Computed values

## amorphous HfO2 film surface with an areal OH density of 6.7/nm², reaction O-H* + Hf(MeCp)2Me2 → O-Hf(MeCp)Me2* + MeCpH (Hf(MeCp)2Me2 = dimethylbis(methylcyclopentadienyl)hafnium) at a full inhibitor layer of butanethiol (bound by BuSH + OH* → C4H9S* + H2O; 3.3 per nm²), less one molecule per cell,, A = 1.19 nm², P = 10 Pa
transition-state theory on r²SCAN+rVV10 results
remark: not checked against measurements; an unconfirmed saddle; one patch of a glass that a learned potential made; with estimated vibrations
log10 of the pre-exponential factor for the reaction from the adsorbed state in s⁻¹ at 250 °C: 11.9
decadic logarithm of the rate coefficient in s⁻¹ for reaction out of the adsorbed state at 250 °C: 0.1

## MoCp2H2/N2O thermal ALD process for Mo on Mo(110), doses: 10 Pa for 2 s then 100 Pa for 10 s, with 5 s purges
a mean-field microkinetic model on rev-vdW-DF2 (worse than guessing on published processes) results
remark: this model missed its lab check; the model has no sink for the precursor's carbon, so any that stays limits growth; saturation is unsure, as dense layers rebuild the surface; no growth of Mo, with solid MoO2 favoured; that may be false, as this functional puts deposition too far uphill
net number of Mo atoms deposited per unit area per cycle at 100 °C: 0.00 atoms/nm²